{"compound": "CdMnTe2", "space_group": "#47", "system": "+1.2% [010]/[100] shear strain", "method": "PBEsol", "remark": "doubtful", "DOS near EF (about ±0.4 eV) [states/eV per atom]": 0.235}
{"compound": "Mg2CdCu3O6", "space_group": "#155", "method": "PBE", "DOS near EF (about ±0.4 eV) [states/eV per atom]": 0.443}
{"compound": "CrVAs2Cl2", "space_group": "#187", "method": "rev-vdW-DF2", "remark": "doubtful", "DOS near EF (about ±0.4 eV) [states/eV per atom]": 0.639, "largest local spin magnetic moment μ_spin [Bohr magnetons]": 0.000, "spin polarization near EF [%]": 26.99}
{"compound": "NiFe2O4", "space_group": "Fd-3m", "system": "at 5 GPa", "method": "revTPSS", "DOS near EF (about ±0.4 eV) [states/eV per atom]": 0.740, "spin polarization near EF [%]": -96.30, "largest local spin magnetic moment μ_spin [Bohr magnetons]": 1.290, "measured": "NiFe2O4 (inverse spinel, Fd-3m) at ambient pressure: ordered moment 4.86 μB (for Fe, tetrahedral A site, neutron diffraction)"}
{"compound": "SrZrRu6Si4", "space_group": "#191", "method": "LDA", "DOS near EF (about ±0.4 eV) [states/eV per atom]": 0.834}
{"compound": "MoCo", "space_group": "#166", "method": "r2SCAN", "DOS near EF (about ±0.4 eV) [states/eV per atom]": 0.825, "largest local spin magnetic moment μ_spin [Bohr magnetons]": 1.685}
{"compound": "Co4B3", "space_group": "#15", "method": "PBE", "DOS near EF (about ±0.4 eV) [states/eV per atom]": 0.915}
{"compound": "V2WMoS8", "space_group": "#25", "system": "under biaxial strain of +3% in the (010) plane, other dimensions fixed", "method": "PBE+D3(BJ)", "remark": "doubtful", "DOS near EF (about ±0.4 eV) [states/eV per atom]": 0.457}
{"compound": "SnSi2", "space_group": "#12", "system": "+2% axial strain in the [001] direction", "method": "PBE", "DOS near EF (about ±0.4 eV) [states/eV per atom]": 0.169, "strain energy [meV atom⁻¹]": 2.626, "applied uniaxial stress (σ > 0 for tension) [GPa]": 1.568}
{"compound": "TaAl12", "space_group": "#204", "method": "WC", "DOS near EF (about ±0.4 eV) [states/eV per atom]": 0.460}
{"compound": "Ta5VN6", "space_group": "#174", "system": "+1% axial strain in the [1-100] direction", "method": "rev-vdW-DF2", "DOS near EF (about ±0.4 eV) [states/eV per atom]": 0.176}
{"compound": "TiHf2NbSi8", "space_group": "Pmm2", "system": "on the lattice of TiTa2NbSi8", "method": "revTPSS", "DOS near EF (about ±0.4 eV) [states/eV per atom]": 0.321}
{"compound": "TiV2NbSi8", "space_group": "#25", "system": "under biaxial strain of -2% in the (001) plane", "method": "r2SCAN", "DOS near EF (about ±0.4 eV) [states/eV per atom]": 0.433, "average in-plane normal stress (+ tensile, − compressive) [GPa]": -7.938}
{"compound": "TiVO4", "space_group": "#109", "method": "PBEsol", "DOS near EF (about ±0.4 eV) [states/eV per atom]": 0.338, "spin polarization near EF [%]": 79.39, "largest local spin magnetic moment μ_spin [Bohr magnetons]": 0.943}
{"compound": "KYAg10", "space_group": "#191", "system": "under uniaxial strain of +1.6% in the [1-100] direction, other dimensions fixed", "method": "vdW-DF", "DOS near EF (about ±0.4 eV) [states/eV per atom]": 0.418}
{"compound": "CrTiNbN3", "space_group": "#156", "method": "PBEsol", "remark": "doubtful", "DOS near EF (about ±0.4 eV) [states/eV per atom]": 0.811}
{"compound": "HfZrRuN3", "space_group": "#11", "method": "revTPSS", "DOS near EF (about ±0.4 eV) [states/eV per atom]": 0.308}
{"compound": "RuCo3PdSi10", "space_group": "#8", "system": "external pressure of 12 GPa", "method": "LDA", "DOS near EF (about ±0.4 eV) [states/eV per atom]": 0.238}
{"compound": "Lu2CoRu5B4", "space_group": "#65", "system": "under biaxial strain of -1% in the (010) plane", "method": "PBEsol", "DOS near EF (about ±0.4 eV) [states/eV per atom]": 0.630, "strain energy [meV atom⁻¹]": 3.198, "average in-plane normal stress (+ tensile, − compressive) [GPa]": -4.035}
{"compound": "FeYAsS", "space_group": "#129", "system": "nonmagnetic calculation", "method": "PBE", "DOS near EF (about ±0.4 eV) [states/eV per atom]": 0.583, "total energy with respect to the ferromagnetically initialised solution [meV per Fe atom]": -6.63}
{"compound": "Ga6AlAs3Sb4", "space_group": "#160", "method": "PBE+D3(BJ)", "DOS near EF (about ±0.4 eV) [states/eV per atom]": 0.053}
{"compound": "Ta2TiMoS8", "space_group": "Pmm2", "system": "+1% biaxial strain in the (010) plane", "method": "r2SCAN", "DOS near EF (about ±0.4 eV) [states/eV per atom]": 0.584}
{"compound": "La3TiAl2O9", "space_group": "#123", "system": "under biaxial strain of +1% in the (001) plane", "method": "PBEsol", "DOS near EF (about ±0.4 eV) [states/eV per atom]": 0.202, "spin polarization near EF [%]": 27.91, "largest local spin magnetic moment μ_spin [Bohr magnetons]": 0.411, "strain energy [meV atom⁻¹]": 2.232, "average in-plane normal stress (+ tensile, − compressive) [GPa]": 3.430}
{"compound": "SrSc2NbO6", "space_group": "Pmc21", "method": "PBEsol", "DOS near EF (about ±0.4 eV) [states/eV per atom]": 0.176}
{"compound": "Ti5HfCN5", "space_group": "#8", "system": "-1% axial strain in the [100] direction", "method": "PBE", "DOS near EF (about ±0.4 eV) [states/eV per atom]": 0.364, "strain energy [meV atom⁻¹]": 1.622, "applied uniaxial stress (σ > 0 for tension) [GPa]": -5.004}
{"compound": "TaVN2", "space_group": "#174", "system": "external pressure of 6 GPa", "method": "PBEsol", "DOS near EF (about ±0.4 eV) [states/eV per atom]": 0.220}
{"compound": "In3Na5O4", "space_group": "#25", "system": "-1% axial strain in the [010] direction", "method": "revPBE", "DOS near EF (about ±0.4 eV) [states/eV per atom]": 0.124, "strain energy [meV atom⁻¹]": 0.222, "applied uniaxial stress (σ > 0 for tension) [GPa]": -0.384}
{"compound": "ScNi6C2Te2", "space_group": "#6", "method": "PBEsol", "DOS near EF (about ±0.4 eV) [states/eV per atom]": 0.559}
{"compound": "Hf3Co4Ni2Si6", "space_group": "F222", "system": "+1% biaxial strain in the (001) plane", "method": "revTPSS", "DOS near EF (about ±0.4 eV) [states/eV per atom]": 0.615}
{"compound": "Pt2GeSi", "space_group": "Cm", "method": "LDA", "DOS near EF (about ±0.4 eV) [states/eV per atom]": 0.252}
{"compound": "TaVSi4", "space_group": "#3", "system": "under biaxial strain of +2% in the (100) plane, other dimensions fixed", "method": "LDA", "DOS near EF (about ±0.4 eV) [states/eV per atom]": 0.402, "average in-plane normal stress (+ tensile, − compressive) [GPa]": 9.487}
{"compound": "AuCuGa4", "space_group": "Pmn21", "method": "PBE+D4", "remark": "doubtful: the average over energy may be far from the value at the Fermi level itself, and can even change the other way", "DOS near EF (about ±0.4 eV) [states/eV per atom]": 0.304}